Computed values

Tl8Al6Si6O24BrF (No. 195), temperature: 300; Boltzmann equation in PET-MAD, on a structure that the potential relaxed and DFT didn't; share of the lattice thermal conductivity that is tunnelling between modes at 300 K by the Boltzmann equation in a learned potential 53.93 %; share of the heat-carrying phonons' scattering that is by four-phonon collisions at 300 K by the Boltzmann equation in a learned potential 12.0 %; free path beyond which half of the heat is carried at 300 K by the Boltzmann equation in a learned potential 1.5 nm; lattice thermal conductivity along a at 300 K by the Boltzmann equation in a learned potential 1.07 W/(m K); lattice thermal conductivity along b at 300 K by the Boltzmann equation in a learned potential 1.07 W/(m K); lattice thermal conductivity along c at 300 K by the Boltzmann equation in a learned potential 1.07 W/(m K)
NaCuPdO2 (sodium copper palladium oxide) (No. 62), temperature: 300; Boltzmann equation in PET-MAD, on a structure that the potential relaxed and DFT didn't; share of the lattice thermal conductivity that is tunnelling between modes at 300 K by the Boltzmann equation in a learned potential 3.00 %; share of the heat-carrying phonons' scattering that is by four-phonon collisions at 300 K by the Boltzmann equation in a learned potential 14.0 %; free path beyond which half of the heat is carried at 300 K by the Boltzmann equation in a learned potential 16.7 nm; lattice thermal conductivity along a at 300 K by the Boltzmann equation in a learned potential 4.76 W/(m K); lattice thermal conductivity along b at 300 K by the Boltzmann equation in a learned potential 14.63 W/(m K); lattice thermal conductivity along c at 300 K by the Boltzmann equation in a learned potential 2.26 W/(m K)
LiTiIrSi (lithium titanium iridium silicide) (No. 216), temperature: 300; Boltzmann equation in PET-OMat, on a structure that the potential relaxed and DFT didn't; share of the lattice thermal conductivity that is tunnelling between modes at 300 K by the Boltzmann equation in a learned potential 1.00 %; share of the heat-carrying phonons' scattering that is by four-phonon collisions at 300 K by the Boltzmann equation in a learned potential 5.0 %; free path beyond which half of the heat is carried at 300 K by the Boltzmann equation in a learned potential 99.6 nm; lattice thermal conductivity along a at 300 K by the Boltzmann equation in a learned potential 20.14 W/(m K); lattice thermal conductivity along b at 300 K by the Boltzmann equation in a learned potential 20.14 W/(m K); lattice thermal conductivity along c at 300 K by the Boltzmann equation in a learned potential 20.14 W/(m K)
Ba3La2Ge3O12 (Ia-3d), temperature: 300; Boltzmann equation in PET-MAD, on a structure that the potential relaxed and DFT didn't; share of the lattice thermal conductivity that is tunnelling between modes at 300 K by the Boltzmann equation in a learned potential 27.20 %; share of the heat-carrying phonons' scattering that is by four-phonon collisions at 300 K by the Boltzmann equation in a learned potential 4.2 %; free path beyond which half of the heat is carried at 300 K by the Boltzmann equation in a learned potential 27.6 nm; lattice thermal conductivity along a at 300 K by the Boltzmann equation in a learned potential 2.16 W/(m K); lattice thermal conductivity along b at 300 K by the Boltzmann equation in a learned potential 2.16 W/(m K); lattice thermal conductivity along c at 300 K by the Boltzmann equation in a learned potential 2.16 W/(m K)
Pb4Cu2O5 (C2/c), temperature: 300; Boltzmann equation in PET-MAD, on a structure that the potential relaxed and DFT didn't; share of the lattice thermal conductivity that is tunnelling between modes at 300 K by the Boltzmann equation in a learned potential 9.52 %; share of the heat-carrying phonons' scattering that is by four-phonon collisions at 300 K by the Boltzmann equation in a learned potential 10.8 %; free path beyond which half of the heat is carried at 300 K by the Boltzmann equation in a learned potential 21.1 nm; lattice thermal conductivity along a at 300 K by the Boltzmann equation in a learned potential 2.93 W/(m K); lattice thermal conductivity along b at 300 K by the Boltzmann equation in a learned potential 1.36 W/(m K); lattice thermal conductivity along c at 300 K by the Boltzmann equation in a learned potential 3.66 W/(m K)
KAl2GeAs (No. 164), temperature: 300; Boltzmann equation in PET-MAD, on a structure that the potential relaxed and DFT didn't; share of the lattice thermal conductivity that is tunnelling between modes at 300 K by the Boltzmann equation in a learned potential 2.25 %; share of the heat-carrying phonons' scattering that is by four-phonon collisions at 300 K by the Boltzmann equation in a learned potential 11.7 %; free path beyond which half of the heat is carried at 300 K by the Boltzmann equation in a learned potential 27.2 nm; lattice thermal conductivity along a at 300 K by the Boltzmann equation in a learned potential 7.22 W/(m K); lattice thermal conductivity along b at 300 K by the Boltzmann equation in a learned potential 7.22 W/(m K); lattice thermal conductivity along c at 300 K by the Boltzmann equation in a learned potential 2.19 W/(m K)
Fe8Os8Al28Si3 (iron osmium aluminum silicide) (No. 3), temperature: 300; Boltzmann equation in PET-MAD, on a structure that the potential relaxed and DFT didn't; share of the lattice thermal conductivity that is tunnelling between modes at 300 K by the Boltzmann equation in a learned potential 13.00 %; share of the heat-carrying phonons' scattering that is by four-phonon collisions at 300 K by the Boltzmann equation in a learned potential 6.0 %; free path beyond which half of the heat is carried at 300 K by the Boltzmann equation in a learned potential 41.5 nm; lattice thermal conductivity along a at 300 K by the Boltzmann equation in a learned potential 4.90 W/(m K); lattice thermal conductivity along b at 300 K by the Boltzmann equation in a learned potential 5.85 W/(m K); lattice thermal conductivity along c at 300 K by the Boltzmann equation in a learned potential 4.69 W/(m K)
LaMgIO6 (P-31c), temperature: 300; Boltzmann equation in PET-MAD, on a structure that the potential relaxed and DFT didn't; share of the lattice thermal conductivity that is tunnelling between modes at 300 K by the Boltzmann equation in a learned potential 5.04 %; share of the heat-carrying phonons' scattering that is by four-phonon collisions at 300 K by the Boltzmann equation in a learned potential 7.5 %; free path beyond which half of the heat is carried at 300 K by the Boltzmann equation in a learned potential 32.8 nm; lattice thermal conductivity along a at 300 K by the Boltzmann equation in a learned potential 7.43 W/(m K); lattice thermal conductivity along b at 300 K by the Boltzmann equation in a learned potential 7.43 W/(m K); lattice thermal conductivity along c at 300 K by the Boltzmann equation in a learned potential 5.96 W/(m K)